Computed values

rhombohedral Cs₄RbCuSb₂ (cesium rubidium copper antimonide) [R3̄m]
functional: r2SCAN+rVV10
me* in the ab plane: 0.25 m_0
electron m* (∥ c): 0.22 m_0

monoclinic Na₂NiMnO₄ (sodium nickel manganese oxide) [P2/m]
functional: r2SCAN+U
electron effective mass along [010]: 0.89 m_0
conduction-band effective mass at 2° from [101]: 1.7 m_0
effective mass of electrons in the [101̄] direction: 4.1 m_0

monoclinic RbCoS₂O₈ [C2/m]
functional: r2SCAN+U
electron effective mass along a: 3.1 m_0
electron effective mass along [010]: 6.1 m_0

Na2BaU2O7 [I4/mmm]
functional: r2SCAN+U
me* in the ab plane: 3.4 m_0

triclinic C₁₆H₁₀F₄I₂N₆O₂ [P1̄]
functional: r2SCAN+rVV10
electron effective mass along a: 2.0 m_0
effective mass of electrons normal to the (010) plane: 16 m_0
effective electron mass at 2° to the c direction: 42 m_0

Sc(NH3)(NH2)F2 [P21/c]
functional: r2SCAN+rVV10
effective mass of electrons at an angle of 15° to the normal of the (100) plane: 7.0 m_0
electron effective mass along [010]: 11 m_0
effective electron mass at 15° to the c direction: 18 m_0

KSbSe2 [P-1]
functional: r2SCAN+rVV10
electron effective mass at 5° from the a axis: 0.20 m_0
electron mass 10° off the ab-plane normal: 2.8 m_0
effective mass of electrons at an angle of 18° to the crystallographic b axis: 7.9 m_0

LaYZr2O7 [Imma]
functional: r2SCAN
electron effective mass along [010]: 0.83 m_0
electron m* (∥ c): 0.92 m_0
electron effective mass along a: 0.99 m_0

trigonal CaV₂O₆ (calcium vanadium oxide) [P3̄1m]
functional: r2SCAN
me* in the ab plane: 2.2 m_0

HgIn2SnBr4 [C2/m]
functional: r2SCAN+rVV10
electron effective mass along [010]: 0.29 m_0
conduction-band effective mass at 17° from [101]: 0.32 m_0
conduction-band effective mass at 2° from [101̄]: 0.44 m_0

triclinic C₆H₂₆N₄O₁₀S₂ [P1̄]
functional: r2SCAN+rVV10
electron effective mass at 14° from the normal to the ac plane: 1.1 m_0
conduction-band effective mass at 14° from [101]: 1.6 m_0
conduction-band effective mass at 11° from [101̄]: 1.6 m_0

orthorhombic CeLi₂SbS₄ [Imma]
functional: r2SCAN
electron effective mass along a: 0.43 m_0
electron m* (∥ c): 1.1 m_0
electron effective mass along [010]: 1.9 m_0

tetragonal BaSmCuO₅B [P4bm]
functional: r2SCAN
me* in the ab plane: 0.68 m_0
electron m* (∥ c): 38 m_0

Cs2MgCd2Te4 [C2/m]
functional: r2SCAN+rVV10
electron effective mass along [010]: 0.24 m_0
effective electron mass at 4° to the c direction: 1.1 m_0
effective mass of electrons at an angle of 4° to the normal of the (100) plane: 2.7 m_0

KTlCdF6 [P312]
functional: r2SCAN
me* in the ab plane: 0.72 m_0
electron m* (∥ c): 0.99 m_0

monoclinic Sr₃Ge₂As₄ [C2/c]
functional: r2SCAN+rVV10
electron effective mass along [010]: 0.32 m_0
effective mass of electrons in the [101̄] direction: 0.49 m_0
conduction-band effective mass at 16° from [101]: 1.7 m_0

triclinic C₂₆H₁₀F₈ [P1̄]
functional: r2SCAN+rVV10
effective electron mass at 12° to the c direction: 1.9 m_0
electron effective mass at 16° from the normal to the ac plane: 5.9 m_0
electron effective mass at 16° from the a axis: 31 m_0

Rb2H2P2O6·2H2O [P21/c]
functional: r2SCAN
conduction-band effective mass at 15° from [101̄]: 0.74 m_0
electron effective mass along [010]: 0.85 m_0
conduction-band effective mass at 26° from [101]: 1.2 m_0

monoclinic C₁₇H₁₉Co [P2₁]
functional: r2SCAN+rVV10
electron effective mass along [010]: 5.0 m_0
electron m* (∥ c): 16 m_0

Mg2PaN3 [Immm]
functional: r2SCAN
electron effective mass along a: 1.2 m_0
electron effective mass along [010]: 3.0 m_0
electron m* (∥ c): 3.3 m_0

trigonal TaPbSbO₆ [P3̄1c]
functional: r2SCAN
me* in the ab plane: 0.42 m_0
electron m* (∥ c): 1.1 m_0

monoclinic Na₄Ti₅O₁₂ (sodium titanium oxide) [C2/m]
functional: r2SCAN
electron effective mass along [010]: 2.1 m_0
electron mass 19° off the ab-plane normal: 19 m_0
electron effective mass at 19° from the a axis: 20 m_0

hexagonal CsMgBr₃ (cesium magnesium bromide) [P6₃/mmc]
functional: r2SCAN+rVV10
me* in the ab plane: 0.32 m_0
electron m* (∥ c): 0.31 m_0

SnTeSe4 [C2/m]
functional: r2SCAN+rVV10
electron mass 2° off the ab-plane normal: 0.27 m_0
electron effective mass along [010]: 0.49 m_0
electron effective mass at 2° from the a axis: 0.52 m_0

orthorhombic C₁₅H₆CuN₇S [Pmn2₁]
functional: r2SCAN+rVV10
electron effective mass along [010]: 3.0 m_0
electron m* (∥ c): 3.1 m_0
electron effective mass along a: 7.7 m_0

orthorhombic LaCuS₂ (lanthanum copper sulfide) [Pnma]
functional: r2SCAN
electron effective mass along [010]: 0.66 m_0
electron m* (∥ c): 3.3 m_0
electron effective mass along a: 4.0 m_0

monoclinic SrZnUO₅ (strontium zinc uranium oxide) [C2/c]
functional: r2SCAN
electron m* (∥ c): 48 m_0

tetragonal CmOBr [P4/nmm]
functional: r2SCAN+rVV10
me* in the ab plane: 1.3 m_0
electron m* (∥ c): 21 m_0

PbPa2O7 [R-3m]
functional: r2SCAN
me* in the ab plane: 0.94 m_0

orthorhombic PaTeClO₆ [Imma]
functional: r2SCAN
electron m* (∥ c): 1.4 m_0
electron effective mass along a: 1.6 m_0
electron effective mass along [010]: 1.8 m_0

SrAgScTe3 [P21/m]
functional: r2SCAN+rVV10
electron effective mass along [010]: 0.36 m_0
electron effective mass at 4° from the a axis: 0.37 m_0
electron mass 4° off the ab-plane normal: 3.4 m_0

rhombohedral K₂ZnSnF₆ (potassium zinc tin fluoride) [R3̄]
functional: r2SCAN
me* in the ab plane: 0.79 m_0
electron m* (∥ c): 1.5 m_0